First-principles data

When an O atom (bonded to 1 In, 1 Ga and 2 Zn; 3.96 Å from the defect) at interstitial H (charge +1; as a hydroxyl; nearest metals Ga at 2.4 Å, Ga at 2.5 Å, Zn at 2.7 Å, Ga at 3.0 Å and Ga at 3.1 Å) in amorphous InGaZnO4 is calculated with r²SCAN (remark: not checked against measurements; a learned potential made the glass; without the cell's charged background, about 0.2 eV higher per unit of positive charge; with the core hole its sign may differ), the initial-state oxygen 1s core-electron binding energy minus its mean value in the film without defects is 0.84 eV and the defect-induced initial-state shift in the O 1s binding energy of the same atom is 0.05 eV.